| Formula | Case | Method | Remark | Common logarithm of the net per-site reaction rate in s⁻¹ at 250 °C, competition from other reactions ignored | Common logarithm of the net per-site reaction rate in s⁻¹ at 400 °C, competition from other reactions ignored | Common logarithm of the net per-site reaction rate in s⁻¹ at 550 °C, competition from other reactions ignored |
|---|---|---|---|---|---|---|
| a-SiO₂ with an OH site density of 4.1 sites/nm² | reaction O-H* + MoO2Cl2 → O-MoO2Cl* + HCl at a full inhibitor layer of 1,3-diisopropylimidazol-2-ylidene (bound by IiPr + H* → C9H17N2*; 0.7 per nm²), 1.45 nm² cell, gas at 10 Pa | transition-state theory on optB88-vdW//r²SCAN+rVV10 | not checked against measurements; from a constrained structure, not a true saddle; one patch of a glass that a learned potential made; the slab has a lower form; with estimated vibrations | 4.1 | 3.6 | 3.1 |